DFT results

dehydrated a-SiO2 with 1.4 free OH groups per nm² and strained, exposed Si atoms, band of the rock of CH3 bonded to Si (the 3rd highest in wavenumber of 3 such; one mode per cell) at the reacting site after the step O-H* + SiMe3(NMe2) → O-SiMe3* + HNMe2, lateral cell size 1.5 nm² by rev-vdW-DF2 (remark: not checked against measurements; one small patch, and a learned potential made the glass; the product may have lower forms) → infrared band strength per cell for out-of-plane polarisation 0.5 km/mol
amorphous InGaZnO4 slab bearing 6.9 OH per square nanometer of surface, band of the Ga-O stretch of OH bonded to Ga (mixed with the bend of OH bonded to two Zn; the lower in wavenumber of 2 such; one mode per cell) at the reacting site before the step O-HfCl3* + H2O → O-HfCl2(OH)* + HCl (earlier: HfCl4 binds at O-H and loses Cl as HCl), lateral cell size 1.2 nm² by PBEsol (remark: not checked against measurements; one small patch, and a learned potential made the glass; other bonds also changed, which the equation doesn't show) → infrared band strength per cell for out-of-plane polarisation 4.1 km/mol
otherwise H-covered Si(111), band of the symmetric Si-H stretch of SiH3 bonded to Si (2 modes per cell) at the reacting site after the step Si2H6(g) → SiH3* + SiH3* (at two neighbouring top atoms (bare Si and bare Si)), 1.2 nm² cell by PBEsol (remark: not checked against measurements; the product may have lower forms; rough, from few k-points) → sum of the two in-plane components of the infrared intensity per cell 2.6 km/mol
β-Si3N4(0001) with NH2 and NH coverages of 6.0 and 6.0 nm⁻², band of the antisymmetric Si-N stretch of NH bonded to two Si (2 modes per cell) at the reacting site before the step N-H* + MoF6 → N-MoF5* + HF, lateral cell size 1.5 nm² by PBEsol (remark: not checked against measurements; other bonds also changed, which the equation doesn't show; less sure, as it couples to atoms that were held; rough, from few k-points) → sum of the two in-plane components of the infrared intensity per cell 940 km/mol
bare Ru(0001), band of the C-C stretch of CH bonded to two C and two Ru (mixed with the bend of CH bonded to two C and Ru; the higher in wavenumber of 2 such; one mode per cell) at the reacting site after the step RuCp2 → C10H9Ru* + H* (RuCp2 dissociates at a C-H bond of a ring), 1.0 nm² cell by r2SCAN+rVV10 (remark: not checked against measurements; the product may have lower forms) → infrared band strength per cell for out-of-plane polarisation 0.1 km/mol